First-principles data

Rb3NaLiI5 (space group Imm2, no. 44)
functional: DFT-HSE06
volume per atom: 41.0 Å³ per atom